DFT results

## polar orthorhombic (Pca21) Hf0.5Zr0.5O2 with Ga on 6.25% of the cation sites and compensating vacancies on 1.56% of the O sites, (111) film at +2% biaxial strain, one quasi-random Hf15Zr15Ga2O63 cell, lowest unconstrained path found for polarization reversal in 32 formula units
r2SCAN+rVV10 results
volume per cation site (at the transition state): 34.06 Å³
computed band gap (at the transition state): 4.1 eV

## β-Si3N4(0001) with 6.0 F and 6.0 NH per nm², band of the bend of NH bonded to two Si (mixed with the antisymmetric Si-N stretch of NH bonded to two Si; 9 modes per cell), A_cell = 1.5 nm²
r2SCAN+rVV10 results
remark: such values missed their lab check in r2SCAN+rVV10
harmonic wavenumber of the band's lowest mode: 1173 cm-1
harmonic wavenumber of the band's highest mode: 1199 cm-1
harmonic wavenumber (as seen by a field normal to the surface): 1199 cm-1
harmonic wavenumber (as seen by a field parallel to the surface): 1180 cm-1

## fluorinated monoclinic HfO2(-111) surface (18.3 F/nm²), C atom (bonded to 3 H and Si; one of 3 alike) of intact adsorbed SiMe3(NMe2), surface coverage 0.76 nm⁻²
PBEsol ΔSCF on r2SCAN+rVV10 geometries results
remark: its lab check passed, but had no case like this; the surface is metastable, as it has a lower form; a bond of the surface opens
core-level C 1s binding energy (from the vacuum level of the adsorbate-free surface, calibrated to one measured line): 291.24 eV

## glassy Ga2O3, Ga atom (bonded to 4 O; to 5 O without the defect; 3.80 Å from the defect) at interstitial H (charge -1; as H on metal; nearest metals Ga at 1.5 Å, Ga at 2.9 Å, Ga at 2.9 Å, Ga at 3.0 Å and Ga at 3.3 Å)
DFT (r2SCAN) results
remark: not checked against measurements; a learned potential made the glass; usually not the lowest form at this charge; without the cell's charged background, about 0.2 eV higher per unit of positive charge; with the core hole its sign may differ
initial-state Ga 1s binding-energy shift (relative to its element's mean in the defect-free film): -0.26 eV
initial-state Ga 1s binding-energy shift (relative to the same atom without the defect): -0.16 eV

## the reaction Al(CH3)Br2* → AlBr2* + CH3* on Al/Sc-terminated Al3Sc(111)
RPBE//rev-vdW-DF2 results
remark: this method puts whole depositions too far uphill
reaction energy (each species adsorbed separately): 0.31 eV

## PdGa5 (I4/mcm, tetragonal), r²SCAN geometry
PBEsol + Boltzmann transport with a constant mean free path results
remark: the same calculation in r2SCAN missed its lab check; so anisotropic that a polycrystal's value can lie far from the mean
ordinary weak-field Hall coefficient at 295 K (negative if electron-like) (field along a): 1.79 ×10⁻¹⁰ m³/C
ordinary weak-field Hall coefficient at 295 K (negative if electron-like) (field along c): 1.18 ×10⁻¹⁰ m³/C
ordinary weak-field Hall coefficient at 295 K (negative if electron-like) (averaged over directions): 1.58 ×10⁻¹⁰ m³/C

## 4H-carborundum, boron–boron complex (B_Si–B_Si), 4H structure, defect charge -1, electron spin 1/2, pair of hexagonal Si lattice sites, roughly C1 symmetry
hybrid DFT (HSE06) results
net spin on all the B atoms: 0.04 electrons
net spin on all the C atoms: 0.89 electrons
net spin on all the Si atoms: 0.06 electrons

## adsorbate-free W(110) against model SiOCH (methylated a-SiO2, 2.8 Si-bound CH3 and 1.4 OH per square nanometre), initial uptake of tetrakis(dimethylamido)hafnium after the inhibitor 3-hexyne (100 Pa; a full layer wherever it stays), precursor supplied at 10 Pa
transition-state theory on r2SCAN+rVV10 (no better than guessing on published processes) results
remark: this method missed its lab check on sticking probabilities; first steps on ideal surfaces, not a film's selectivity; one patch of a glass that a learned potential made; the slab may have a lower form; this approach missed its lab check on selectivity; uptake on SiOCH may be too high; uptake on W(110) is rough
log10 of the uptake rate on W(110) over that on SiOCH (150 °C): -22.1
log10 of the uptake rate on W(110) over that on SiOCH (250 °C): -19.9
log10 of the uptake rate on W(110) over that on SiOCH (350 °C): -18.4

## clean 2×1-reconstructed Si(001) surface, band of the scissor of GeH2 bonded to Ge (mixed with the scissor of GeH2 bonded to Ge and Si; one mode per cell) at the reacting site after the step Ge2H6(g) → Ge2H5* + H* (at neighbouring atoms of two dimers in one row (bare Si and bare Si)), A_cell = 2.4 nm²
rev-vdW-DF2 results
remark: the product may have lower forms
harmonic wavenumber: 801 cm-1

## adsorbed C6H6 on Mo(110) with preadsorbed O at 11.4 atoms/nm², lateral cell area: 1.75 nm²
RPBE//rev-vdW-DF2 results
remark: the same calculation in rev-vdW-DF2 missed its lab check on clean surfaces; the layer has a lower arrangement that the search missed
adsorption energy (negative if bound): 1.09 eV

## decomposition of adsorbed SiI3OC(CH3)(CHC(CH3)(O)) to adsorbed SiI2OC(CH3)(CHC(CH3)(O)) and an adsorbed iodine atom on the silicon-terminated (011) surface of PtSi (indexed with b < a < c)
RPBE//rev-vdW-DF2 results
remark: the barrier may be too low, as DFT didn't follow the whole path
energy of the transition state relative to the gas-phase reactant: -0.82 eV

## amorphous multicomponent oxide with In, Ga and Zn cations in a mole ratio of 4:2:3, O atom (bonded to 2 In, 1 Ga and 1 Zn at 1.90 to 2.30 Å), no defects, quench #5
DFT (r2SCAN) results
remark: such values missed their lab check; a learned potential made the glass
quadrupole coupling C_Q of ¹⁷O: -2.33 MHz
field-gradient asymmetry η: 0.89

## hcp Ru(0001)/12.3 Cl atoms per nm²/hcp Ru(0001) junction, bottom layer named first, in-plane close-packed directions parallel
RPBE results
remark: the same calculation in r2SCAN missed its lab check; an idealized interface; a small or negative work is unsure
work of separation (at the weakest cut): -0.04 J/m²

## MoCl5 adsorbed on bare monoclinic ZrO2(-111), coverage 0.75 per nm², intact
r2SCAN+rVV10 results
remark: at best metastable, as a reacted form is lower in r2SCAN+rVV10
deformation energy of the surface: 2.14 eV
deformation energy of the adsorbate: 1.75 eV
interaction energy of the deformed adsorbate and surface: -7.43 eV
nonlocal dispersion term of the adsorption energy: -0.66 eV
zero-point energy change on adsorption: 0.03 eV
highest harmonic wavenumber of the adsorbate: 420 cm-1

## gas-phase reaction Mo(MeCp)(CO)(NO) + HOSiH2OSiH2OH → MoH(OSiH2OSiH2OH)(MeCp)(CO)(NO), second reactant: a molecular model of a pair of neighbouring silanols; surface modeled: silica
transition-state theory with Eckart tunneling on r2SCAN-D4//ωB97X-D3(BJ) results
remark: not checked against measurements; a proton relay through the neighboring OH wasn't searched, and can be far lower; overstated, as the saddle lies below the reactants
log10 of the rate constant in cm³ molecule⁻¹ s⁻¹ (100 °C, high-pressure limit): -9.6
log10 of the rate constant in cm³ molecule⁻¹ s⁻¹ (200 °C, high-pressure limit): -10.3
log10 of the rate constant in cm³ molecule⁻¹ s⁻¹ (300 °C, high-pressure limit): -11.4
log10 of the rate constant in cm³ molecule⁻¹ s⁻¹ (400 °C, high-pressure limit): -12.3

## glassy InGaZnO4, O atom (neighbours Ga at 1.84 Å (which has 4 O), Ga at 1.84 Å (4 O), Zn at 2.03 Å (4 O); 3.77 Å from the defect) at an O vacancy (charge 0; the missing O was bonded to 1 In and 2 Ga; nearest metals Ga at 1.9 Å, In at 2.2 Å, Ga at 3.0 Å, In at 3.0 Å and Zn at 3.5 Å)
DFT (r2SCAN) results
remark: not checked against measurements; a learned potential made the glass; includes a lasting rearrangement of the glass; with the core hole its sign may differ
initial-state O 1s binding-energy shift (relative to its element's mean in the defect-free film): 0.00 eV
initial-state O 1s binding-energy shift (relative to the same atom without the defect): -0.89 eV